Calculated properties

Crystal	Space group	Case	Functional	Remark	Result
tetragonal NaZnAs (sodium zinc arsenide)	P4/nmm	-	r2SCAN+rVV10	-	bulk modulus 46 GPa
tetragonal PbBi$_{8}$Ge$_{5}$O$_{24}$	I$\bar{4}$	-	DFT-r2SCAN	-	atomic volume 15.9 Å³ per atom
rhombohedral BiAs (bismuth arsenide)	R3m	-	DFT-r2SCAN	-	shear modulus G 23 GPa; modulus of elasticity 57 GPa
monoclinic ScHf$_{5}$N$_{5}$ (scandium hafnium nitride)	C2/m	-	DFT (LDA)	-	net magnetic moment μ 0.00 μ_B/atom
MnFeAl	P4/nmm	-	DFT-r2SCAN	-	net magnetic moment μ 0.00 μ_B/atom
double perovskite Ca$_{3}$WO$_{6}$	-	-	DFT-r2SCAN	-	hole self-trapping energy 0.906 eV; position of the hole polaron level relative to the valence band edge 2.28 eV
Sr13Mn8O30	P-1	-	r2SCAN+U	-	atomic volume 13.5 Å³ per atom
monoclinic CdZn$_{2}$Se$_{3}$ (cadmium zinc selenide)	Cc	neutral Zn-site vacancy, zinc chemical potential at its upper limit	r2SCAN+rVV10	-	formation energy 3.68 eV
wurtz-stannite Li$_{2}$CdGeO$_{4}$	-	-	DFT-r2SCAN	-	heat of formation -1.93 eV atom⁻¹
orthorhombic Sn$_{3}$GeO$_{8}$	Immm	-	DFT-HSE06	-	calculated electronic band gap 2.88 eV
NdNi₃Ga₂	P6̄2m	-	DFT-r2SCAN	-	atomic volume 15.4 Å³ per atom
Pd3P	Pnma	(121) surface	DFT-r2SCAN	perhaps lowered by a distortion	surface energy γ 1.30 J m-2